DFT results

We ran r²SCAN on BC2N (R3m) and found that its theoretical bandgap is 4.2 eV. As measured, BC2N (phase not stated) has a band gap of 2.0 eV.
We ran r2SCAN+rVV10 on AlScRb2As4 (P4_2/m) and found that its theoretical bandgap is 1.0 eV.
We ran G0W0 with spin-orbit coupling on Pb2BaS3 (Pmmn) and found that its theoretical bandgap is 1.8 eV.
We ran HSE on AlHoGeO (P4/nmm) (remark: 4f levels left out) and found that its theoretical bandgap is 0.4 eV.